formula & space group & method & result \\
\hline
Zr2GeAs3 & P-4m2 & r2SCAN & quadrupole coupling size (Ge) 97.0 MHz; highest NQR line (Ge) 16.2 MHz \\
ScPdCa2O6 & P21/c & r2SCAN & quadrupole coupling size (Sc) 3.87 MHz; highest NQR line (Sc) 0.788 MHz \\
VZr2Si2 & P4/mbm & r2SCAN & quadrupole coupling size (V) 1.40 MHz; highest NQR line (V) 0.288 MHz; field gradient Vzz (Si) 2.18 ×10²¹ V/m²; field gradient's asymmetry (Si) 0.36 \\
ZrMgLa2 & P4/mmm & r2SCAN & quadrupole coupling size (Mg) 0.848 MHz; highest NQR line (Mg) 0.255 MHz; field gradient Vzz (Zr) 4.38 ×10²¹ V/m²; field gradient's asymmetry (Zr) 0.00; quadrupole coupling size (Zr) 18.6 MHz; highest NQR line (Zr) 5.59 MHz \\
AuBS2 & C2/c & r2SCAN+rVV10 & quadrupole coupling size (S) 19.1 MHz; highest NQR line (S) 9.57 MHz \\
SrAuGe & P63/mmc & r2SCAN & quadrupole coupling size (Ge) 8.18 MHz; highest NQR line (Ge) 1.36 MHz \\
MnBe2Br6 & Ibam & r2SCAN+U+rVV10 & quadrupole coupling size (Mn) 15.4 MHz; highest NQR line (Mn) 4.19 MHz \\
PdMgCsF6 & Imma & r2SCAN & quadrupole coupling size (Mg) 10.5 MHz; highest NQR line (Mg) 3.13 MHz \\
NpMnSrO5 & P-1 & r2SCAN+U & quadrupole coupling size (Mn) 37.7 MHz; highest NQR line (Mn) 10.2 MHz \\
Mo6TaTi & P4/mmm & r2SCAN & quadrupole coupling size (Ta) 77.4 MHz; highest NQR line (Ta) 16.6 MHz \\
Pd3PtAl3Si & R3 & r2SCAN & quadrupole coupling size (Al) 5.09 MHz; highest NQR line (Al) 1.45 MHz; field gradient Vzz (Si) -2.62 ×10²¹ V/m²; field gradient's asymmetry (Si) 0.00 \\
GaZnPt2Sc4 & R-3m & r2SCAN & quadrupole coupling size (Ga) 1.16 MHz; highest NQR line (Ga) 0.579 MHz \\
MgSc2Y3 & P4/mmm & r2SCAN & quadrupole coupling size (Mg) 2.38 MHz; highest NQR line (Mg) 0.713 MHz \\
InPd2Sc2 & P4/mbm & r2SCAN & quadrupole coupling size (Pd) 179 MHz; highest NQR line (Pd) 53.6 MHz; field gradient Vzz (In) 11.2 ×10²¹ V/m²; field gradient's asymmetry (In) 0.00; quadrupole coupling size (In) 209 MHz; highest NQR line (In) 34.9 MHz \\
KBaAmO4 & I4mm & r2SCAN & quadrupole coupling size (Ba) 52.0 MHz; highest NQR line (Ba) 26.0 MHz \\
antimony arsenide (SbAs) & C2/m & r2SCAN+rVV10 & quadrupole coupling size (As) 67.9 MHz; highest NQR line (As) 35.4 MHz \\
GaVMn2 & P4/mmm & r2SCAN & quadrupole coupling size (V) 0.936 MHz; highest NQR line (V) 0.201 MHz; field gradient Vzz (Ga) 4.01 ×10²¹ V/m²; field gradient's asymmetry (Ga) 0.00; quadrupole coupling size (Ga) 16.6 MHz; highest NQR line (Ga) 8.29 MHz \\
CaNb2O6 & Pbcn & r2SCAN & quadrupole coupling size (Nb) 56.4 MHz; highest NQR line (Nb) 9.09 MHz \\
SnPd6La2 & P-3m1 & r2SCAN & quadrupole coupling size (Pd) 158 MHz; highest NQR line (Pd) 43.3 MHz; field gradient Vzz (Sn) -10.0 ×10²¹ V/m²; field gradient's asymmetry (Sn) 0.00 \\
NiPdPtAu & P4mm & r2SCAN & quadrupole coupling size (Pd) 3.64 MHz; highest NQR line (Pd) 1.09 MHz \\
Ta2EuO6 & Pnma & r2SCAN & quadrupole coupling size (Ta) 861 MHz; highest NQR line (Ta) 180 MHz \\
MnGeSe3 & P21/m & r2SCAN+rVV10 & quadrupole coupling size (Ge) 7.15 MHz; highest NQR line (Ge) 1.18 MHz \\
Ga2Zn2Ag5 & P-1 & r2SCAN & quadrupole coupling size (Ga) 11.8 MHz; highest NQR line (Ga) 5.96 MHz \\
Rh5MnSc2B2 & P4/mbm & r2SCAN & quadrupole coupling size (Mn) 1.59 MHz; highest NQR line (Mn) 0.478 MHz; field gradient Vzz (B) 0.29 ×10²¹ V/m²; field gradient's asymmetry (B) 0.45; quadrupole coupling size (B) 0.288 MHz; highest NQR line (B) 0.149 MHz \\